Calculated properties

Compound, Symmetry, Case, Method, Result, lab value
β-copper(I) tetraiodomercurate(II), -, -, HSEsol, ΔHf -0.4 eV atom⁻¹, -
Ba2Al6S11, P1, -, r2SCAN meta-GGA, average volume per atom 24 Å³ per atom, -
Ir10Pd4P5, P4/mmm, no spin, r2SCAN meta-GGA, ρ_calc 15.11 g/cm3; energy of cohesion 5.82 eV atom⁻¹; DOS at EF 0.70 per eV per atom, -
BiSnI₂, R3̄m, -, r2SCAN+rVV10, calculated direct band gap 0.48 eV, -
Mn4Ir6P, I4/mmm, -, r2SCAN meta-GGA, magnetic moment per atom 0.0 μ_B/atom, -
FeF₆, R3̄, -, r2SCAN+U, magnetic moment per atom 0.6 μ_B/atom, -
KZn₂As₂, I4/mmm, -, r2SCAN+rVV10, magnetic moment per atom 0.0 μ_B/atom, -
AuICl, Ibam, -, HSE06 hybrid DFT, calculated direct band gap 1.28 eV, -
KSiB₂, I4/mmm, -, r2SCAN meta-GGA, K0 44 GPa, -
HgAlF₅, Immm, -, r2SCAN meta-GGA, average volume per atom 14 Å³ per atom, -
L10 CoPd, -, -, r2SCAN meta-GGA, ρ_calc 10.46 g/cm3; energy above the lowest-energy combination of other phases 78 meV/atom; energy of cohesion 4.35 eV atom⁻¹; DOS at EF 0.71 per eV per atom, -
Cd(OH)₂ (cadmium hydroxide), Cm, -, r2SCAN+D3, ρ_calc 4.95 g/cm3; energy above the lowest-energy combination of other phases -27 meV/atom, "density = 4.81 g/cm³ (γ, monoclinic Im, powder, directly measured density, not X-ray)"
RhIrBe₂, I4/mmm, -, r2SCAN meta-GGA, average volume per atom 11 Å³ per atom, -
FeCoBeSi, P4/nmm, -, GGA-PBE, average volume per atom 10 Å³ per atom, -
TlPdSb2O8, Immm, -, HSE06 hybrid DFT, calculated direct band gap 2.00 eV; ρ_calc 7.59 g/cm3, -
MgMoO₃(SeO₃), P6₃, -, r2SCAN+U, magnetic moment per atom 0.0 μ_B/atom, -
Hf2Co7, Fmmm, -, r2SCAN meta-GGA, largest atomic magnetic moment 1.76 μ_B; spontaneous magnetization 0.98 T; magnitude of the spin polarisation P at the Fermi energy 58 %; energy of the lowest non-ferromagnetic order relative to the ferromagnetic state 59 meV per magnetic atom, -
Na2CoSiO4, Pc, -, r2SCAN+U, average volume per atom 13 Å³ per atom, -
Sr₂NF (strontium nitride fluoride), R3̄m, start: HSE06, derived from G₀W₀@HSE06, one-shot GW bandgap correction ΔEg on top of HSE06 0.70 eV, -
TiV₂Co₃Sb₃, Imm2, -, GGA-PBE, average volume per atom 17 Å³ per atom, -
LuScO₃ (lutetium scandate), Pnma, -, r2SCAN meta-GGA, ρ_calc 7.48 g/cm3; energy above the lowest-energy combination of other phases 43 meV/atom; energy of cohesion 7.19 eV atom⁻¹, -
NaMg₂AlTe₄, Pmn2₁, -, HSEsol, average volume per atom 34 Å³ per atom, -
Mn₂NiAl, I4̄m2, -, r2SCAN+rVV10, ΔHf -0.3 eV atom⁻¹, -
NiTcO₃, R32, -, r2SCAN+rVV10, magnetic moment per atom 0.0 μ_B/atom, -
ordered CrSI₀.₅Cl₀.₅, Pmm2, -, r2SCAN+rVV10, average volume per atom 23 Å³ per atom, -
Ti6PtZnN2, Fm-3m, -, r2SCAN meta-GGA, ΔHf -1.2 eV atom⁻¹, -
LiCuMnS₂, I2₁2₁2₁, -, r2SCAN meta-GGA, ρ_calc 3.58 g/cm3; energy above the lowest-energy combination of other phases 29 meV/atom; energy of cohesion 3.86 eV atom⁻¹, -
RbNaSn2O3, R32, -, r2SCAN meta-GGA, ΔHf -1.6 eV atom⁻¹, -
Cu3PS4, Pmn21, -, r2SCAN meta-GGA, K0 88 GPa, -
Cs3KO, P63/mmc, -, GGA-PBE, magnetic moment per atom 0.0 μ_B/atom, -
CoCrO(PO₄), C2/c, -, r2SCAN+U, magnetic moment per atom 0.0 μ_B/atom, -
FeRe₂O₈ (iron(II) perrhenate), Pmn2₁, -, r2SCAN+U, average volume per atom 18 Å³ per atom, -